First-principles data

| Formula | System | Method | Remark | Result |
|---|---|---|---|---|
| Ir_3/ML-MoS2 (ML = monolayer) | lowest-energy structure found, unreacted with the surface | rev-vdW-DF2 | the same calculation in r2SCAN+rVV10 missed its lab check; rests on an intact structure that is metastable against reacting with the surface | energy per atom to break the cluster up completely into isolated adatoms on the surface 0.99 eV; E_detach (one atom to an isolated adatom) 1.70 eV; formation energy per atom relative to the bulk metal 3.27 eV; cohesive energy per atom of the adsorbed cluster, including its bonding to the surface, vs. free atoms (positive = bound) 4.44 eV |
| Re_6/ML-WSe2 (ML = monolayer) | lowest-energy structure found, unreacted with the surface | rev-vdW-DF2 | the same calculation in r2SCAN+rVV10 missed its lab check; rests on an intact structure that is metastable against reacting with the surface | energy per atom to break the cluster up completely into isolated adatoms on the surface 3.88 eV; E_detach (one atom to an isolated adatom) 5.39 eV; ΔE of fission into supported clusters of size 4 and 2 6.46 eV; ΔE of fission into supported clusters of size 3 and 3 6.81 eV |
| W_2 cluster on TiN(111) with O at 100% of the next-layer N sites | lowest-energy structure found, unreacted with the surface | RPBE | the same calculation in r2SCAN+rVV10 missed its lab check; rests on an intact structure that is metastable against reacting with the surface; an idealized termination | energy per atom to break the cluster up completely into isolated adatoms on the surface 0.07 eV; E_detach (one atom to an isolated adatom) 0.14 eV; formation energy per atom relative to the bulk metal 4.06 eV; cohesive energy per atom of the adsorbed cluster, including its bonding to the surface, vs. free atoms (positive = bound) 3.60 eV |
| clean distorted cubic TaN(100) surface with an adsorbed Ag_3 cluster | lowest-energy structure found, unreacted with the surface | RPBE | the same calculation in r2SCAN+rVV10 missed its lab check; a soft, vacancy-free slab, unlike the real crystal | energy per atom to break the cluster up completely into isolated adatoms on the surface 0.16 eV; E_detach (one atom to an isolated adatom) 0.27 eV; formation energy per atom relative to the bulk metal 0.54 eV; cohesive energy per atom of the adsorbed cluster, including its bonding to the surface, vs. free atoms (positive = bound) 1.47 eV |
| a 3-atom Ir cluster on bare NiSi(010), in the setting Pnma, whose b is the shortest axis | lowest form found, including any reaction with the surface | RPBE | the same calculation in r2SCAN+rVV10 missed its lab check; may include a change of the surface itself; it reacts with the surface, and a lower structure may well be missing; the thin slab distorts; the surface is metastable, as it has a lower form | energy per atom to break the cluster up completely into isolated adatoms on the surface 0.15 eV; formation energy per atom relative to the bulk metal -0.69 eV; cohesive energy per atom of the adsorbed cluster, including its bonding to the surface, vs. free atoms (positive = bound) 7.22 eV |
| Ti_4/α-cristobalite SiO2(101), F coverage 4.9 per nm² | lowest-energy structure found, unreacted with the surface | GGA-PBEsol | the same calculation in r2SCAN+rVV10 missed its lab check; may include a change of the surface itself; rests on an intact structure that is metastable against reacting with the surface; a cluster changed between flat and heaped in this method; its magnetic state differs between methods; the flat form isn't level | energy per atom to break the cluster up completely into isolated adatoms on the surface 3.23 eV; E_detach (one atom to an isolated adatom) 4.54 eV; formation energy per atom relative to the bulk metal 2.36 eV; cohesive energy per atom of the adsorbed cluster, including its bonding to the surface, vs. free atoms (positive = bound) 3.46 eV; ΔE of fission into supported clusters of size 2 and 2 3.20 eV |
| a 2-atom Au cluster on bare TiC(100) | lowest form found, unreacted with the surface | r²SCAN+rVV10 | this method missed its lab check | energy per atom to break the cluster up completely into isolated adatoms on the surface 0.32 eV; E_detach (one atom to an isolated adatom) 0.63 eV; formation energy per atom relative to the bulk metal 1.06 eV; cohesive energy per atom of the adsorbed cluster, including its bonding to the surface, vs. free atoms (positive = bound) 2.75 eV |
| Al_2 on Si(111) terminated with 1 ML CH3, counted as one CH3 per top Si atom | lowest-energy structure found, unreacted with the surface | r²SCAN+rVV10 | this method missed its lab check | energy per atom to break the cluster up completely into isolated adatoms on the surface 0.79 eV; E_detach (one atom to an isolated adatom) 1.58 eV; formation energy per atom relative to the bulk metal 2.72 eV; cohesive energy per atom of the adsorbed cluster, including its bonding to the surface, vs. free atoms (positive = bound) 1.02 eV |
| 5-atom cobalt cluster on the (110) surface of molybdenum | lowest-energy structure found, unreacted with the surface | RPBE | the same calculation in r2SCAN+rVV10 missed its lab check; its magnetic state differs between methods | energy per atom to break the cluster up completely into isolated adatoms on the surface 0.14 eV; E_detach (one atom to an isolated adatom) 0.18 eV; formation energy per atom relative to the bulk metal 0.26 eV; cohesive energy per atom of the adsorbed cluster, including its bonding to the surface, vs. free atoms (positive = bound) 4.09 eV; ΔE of fission into supported clusters of size 3 and 2 0.32 eV |
| supported Pd_3 cluster on a graphene sheet | lowest-energy structure found, unreacted with the surface | r²SCAN+rVV10 | this method missed its lab check | energy per atom to break the cluster up completely into isolated adatoms on the surface 0.49 eV; E_detach (one atom to an isolated adatom) 0.87 eV; cohesive energy per atom of the adsorbed cluster, including its bonding to the surface, vs. free atoms (positive = bound) 2.00 eV |
| ruthenium cluster (n = 3) on a bare NiAl(110) substrate | lowest-energy structure found, unreacted with the surface | r²SCAN+rVV10 | this method missed its lab check; its magnetic state differs between methods | energy per atom to break the cluster up completely into isolated adatoms on the surface 0.29 eV; E_detach (one atom to an isolated adatom) 0.58 eV; formation energy per atom relative to the bulk metal 1.84 eV; cohesive energy per atom of the adsorbed cluster, including its bonding to the surface, vs. free atoms (positive = bound) 4.83 eV |
| 2-atom tantalum cluster on the (111) surface of aluminum | lowest-energy configuration found, surface reaction allowed | RPBE | the same calculation in r2SCAN+rVV10 missed its lab check; includes a reaction with the surface | energy per atom to break the cluster up completely into isolated adatoms on the surface 1.21 eV; E_detach (one atom to an isolated adatom) 2.42 eV; formation energy per atom relative to the bulk metal 2.25 eV; cohesive energy per atom of the adsorbed cluster, including its bonding to the surface, vs. free atoms (positive = bound) 5.23 eV |
| Cu ad-cluster of 4 atoms on Cu(100) | lowest-energy structure found, unreacted with the surface | GGA-PBEsol | the same calculation in r2SCAN+rVV10 missed its lab check; a larger cell may hold a lower, longer shape | energy per atom to break the cluster up completely into isolated adatoms on the surface 0.34 eV; E_detach (one atom to an isolated adatom) 0.55 eV; formation energy per atom relative to the bulk metal 0.37 eV; cohesive energy per atom of the adsorbed cluster, including its bonding to the surface, vs. free atoms (positive = bound) 3.70 eV; ΔE of fission into supported clusters of size 2 and 2 0.61 eV |
| a 2-atom Sn cluster on hydroxylated α-Al2O3(0001), with 15.3 bridging OH per nm² | lowest form found, unreacted with the surface | rev-vdW-DF2 | the same calculation in r2SCAN+rVV10 missed its lab check | energy per atom to break the cluster up completely into isolated adatoms on the surface 0.83 eV; E_detach (one atom to an isolated adatom) 1.65 eV |
| adsorbed Ru4 cluster on the basal plane of monolayer 1T-HfS2 | lowest-energy structure found, unreacted with the surface | r²SCAN+rVV10 | this method missed its lab check; rests on an intact structure that is metastable against reacting with the surface; the flat form isn't level | energy per atom to break the cluster up completely into isolated adatoms on the surface 0.16 eV; E_detach (one atom to an isolated adatom) 0.21 eV; formation energy per atom relative to the bulk metal 1.98 eV; cohesive energy per atom of the adsorbed cluster, including its bonding to the surface, vs. free atoms (positive = bound) 4.69 eV |
| 2-atom tantalum cluster on the (110) surface of tungsten | lowest-energy structure found, unreacted with the surface | r²SCAN+rVV10 | this method missed its lab check | energy per atom to break the cluster up completely into isolated adatoms on the surface 0.21 eV; E_detach (one atom to an isolated adatom) 0.43 eV; formation energy per atom relative to the bulk metal 0.70 eV; cohesive energy per atom of the adsorbed cluster, including its bonding to the surface, vs. free atoms (positive = bound) 7.60 eV |